First-principles data

compound; space group; method; result
tetragonal ZrTiCu; I4mm; r2SCAN; net spin moment 0.0 Bohr magnetons per atom
cubic ordered Zr0.5Ti0.5Cu; Fm-3m; r2SCAN; atomic volume 16 Å³ per atom